NiPr2O4 (No. 138) / r2SCAN+U / root-mean-square displacement of praseodymium along the c axis at 298 K: 0.059 angstrom / 298 K rms displacement ⟨u_⊥c²⟩^(1/2) of praseodymium atoms: 0.077 angstrom / root-mean-square displacement of nickel along the c axis at 298 K: 0.091 angstrom / 298 K rms displacement ⟨u_⊥c²⟩^(1/2) of nickel atoms: 0.056 angstrom / root-mean-square displacement of oxygen along the c axis at 298 K: 0.087 angstrom / 298 K rms displacement ⟨u_⊥c²⟩^(1/2) of oxygen atoms: 0.092 angstrom
Al3Mn4 (No. 12) / r2SCAN / root mean square displacement (RMSD) of Mn along the crystallographic a axis at 298 K: 0.076 angstrom / root-mean-square displacement of manganese atoms along b at 298 K: 0.082 angstrom / root-mean-square displacement of manganese along the c axis at 298 K: 0.084 angstrom / root mean square displacement (RMSD) of Al along the crystallographic a axis at 298 K: 0.078 angstrom / root-mean-square displacement of aluminum atoms along b at 298 K: 0.085 angstrom / root-mean-square displacement of aluminum along the c axis at 298 K: 0.084 angstrom